crystal, symmetry, system, theory, result
rock-salt zirconium carbide (100), "Fm-3m, #225", sites: 1, "RPA, on RPBE's structures", hydrogen adsorption energy in the random phase approximation -0.47 eV
Mg2RhIn5 (001), "Cmcm, #63", -, RPBE, H adsorption energy (RPBE) 0.48 eV; RPBE adsorption energy of OH -0.13 eV; RPBE adsorption energy of H relative to that of OH 0.62 eV